First-principles data

compound, symmetry, method, BTE-calculated a-axis lattice thermal conductivity κ_L at T = 300 K at the HSE06 level [W/(m K)], "κ_L along b at 300 K (BTE, HSE06) [W/(m K)]", "κ_L along c at 300 K (HSE06, phonon BTE) [W/(m K)]", "mean free path above which phonons carry half of the heat at 300 K (Boltzmann transport, HSE06) [nm]", "average isotopically pure lattice thermal conductivity at 300 K (BTE, HSE06) [W/(m K)]", 4ph share of the total scattering rate of heat-carrying phonons at 300 K (HSE06 phonon BTE) [%]
Ho2Sn2O7, Fd-3m, HSE06, 2.77, 2.77, 2.77, 42.8, 2.77, 18.0